DFT results

compound; system; theory; remark; BE(F 1s) relative to E_vac of the surface prior to adsorption (single-line experimental calibration) [eV]
clean α-Al2O3(0001); F atom (bonded to S, and to Al of the surface) of intact adsorbed SF6, coverage 0.73 per nm²; PBEsol ΔSCF on r2SCAN+rVV10 geometries; "its lab check passed, but had no case like this; less sure, as electrons probably drifted into a level that the hole pulls down"; 694.29